DFT results

r2SCAN+rVV10 predicts that CsLiPtCl6 in P312 has an E_hull of 78 meV per atom, an atomization energy per atom of 3.22 eV/atom, a mass density of 3.42 g/cc and a formation energy E_f calculated with spin–orbit coupling (SOC) of -1.408 eV/atom. r2SCAN+U predicts that NiSO4 in Pnma has an E_hull of 8 meV per atom and a mass density of 3.89 g/cc. Experiment gives NiSO4 (orthorhombic, Cmcm) a density of 4.01 g/cm³ (298 K). r2SCAN predicts that Hf3Co6P5 in Pmmn has a worst-axis ρ_0λ of 41.2 ×10⁻¹⁶ Ω m² and a spin polarization of the current of -4 %. r2SCAN predicts that RbAg3SeS in C2/m has an electron band mass of 0.21 mₑ. r2SCAN+rVV10 gives K2BaZn2Se4 in C2/m a nearest-neighbour Zn–Se distance of 2.39 Å, a nearest-neighbour Ba–Se distance of 3.20 Å and a nearest-neighbour K–Se distance of 3.37 Å. r2SCAN gives Li2Pd2Cd2InSn in P-4m2 a cell volume per atom of 17.3 Å3/atom. r2SCAN gives Co2MnAl in P4/mmm an interband ε_2 averaged over 800–2500 nm of 27. r2SCAN predicts that Y3Ni2AuIn3 in P-62m has an interband contribution to ε_2 at 0.5 eV of 20, an interband contribution to ε_2 at 0.75 eV of 24, an interband contribution to ε_2 at 1 eV of 24, an interband contribution to ε_2 at 1.25 eV of 23, an interband contribution to ε_2 at 1.5 eV of 28 and an interband contribution to ε_2 at 2 eV of 26.